DFT results

At the DFT-r2SCAN level, CaGa2La2Ni4 in C2/m, no. 12 shows a volume per atom of 19 A^3/atom.
According to MGGAC, a two-dimensional structure of I7Ta3Te in P6_3mc, no. 186 (2 layers) (remark: doubtful) has an IP of 5.7 eV.